DFT results

ZnPdRhTi (I4̄m2, #119); r²SCAN; ε2^inter(3 eV): 22; ε2^inter(5 eV): 7.4
Cr₂W₅V₅ (C2/m, #12); r²SCAN; calculated bandgap: 0.0 eV
Ba₂CoB₂O₆ (C2/m, #12); HSE; calculated lowest direct bandgap: 4.71 eV
Pt6Cu2In (P42/mnm); r²SCAN; C_abs/V of a small sphere in water (400–700 nm): 15 μm²/μm³; C_abs/V of a small sphere in water (700–1350 nm): 3.0 μm²/μm³
Na₂K₂F₅ (C2/m, #12); r²SCAN; density of states effective mass for electrons: 22 mₑ; NC (300 K): 2.6e+21 cm⁻³; hole DOS effective mass: 26 mₑ; Nv at 300 K: 3.4e+21 cm⁻³; splitting between the top valence band and the next same-spin band: 0.00 eV; separation of the valence-band edges of the two spin channels: 0.03 eV
Fe₃ZrGe₂ (P6₃/mmc, #194); r²SCAN; electronic density of states at the Fermi level N(EF): 0.58 per eV per atom
BaAu4In2Ga (R-3m); r²SCAN; ΔEf: -0.4 eV/atom
FeScPH (P4/nmm, #129); r²SCAN; ε2^inter(3 eV): 7.8; ε2^inter(5 eV): 7.9